Calculated properties

NaLi2BiCl6 (R-3), (0001) surface, against: GaAs by r²SCAN+rVV10 → ionization energy calculated with the slab's functional 7.30 eV, E_vac − E_CBM with the slab's XC functional 2.89 eV
Al2CO (Pmc21), (010) surface by r2SCAN meta-GGA → ionization energy calculated with the slab's functional 4.16 eV, E_vac − E_CBM with the slab's XC functional 1.16 eV
cubic LiBa2TcO6 (Fm-3m), (111) facet, against: water by r²SCAN+rVV10 → ionization energy calculated with the slab's functional 4.80 eV, E_vac − E_CBM with the slab's XC functional 3.39 eV
ThOSe (P4/nmm), (001) surface by r²SCAN+rVV10 → ionization energy calculated with the slab's functional 6.20 eV, E_vac − E_CBM with the slab's XC functional 5.03 eV
Cu2ScAlO4 (C2/m), (111) surface by r2SCAN meta-GGA → ionization energy calculated with the slab's functional 4.60 eV, E_vac − E_CBM with the slab's XC functional 2.32 eV
cubic Pb2ZnTeO6 (Fm-3m), (110) facet by r²SCAN+rVV10 → ionization energy calculated with the slab's functional 6.84 eV, E_vac − E_CBM with the slab's XC functional 4.76 eV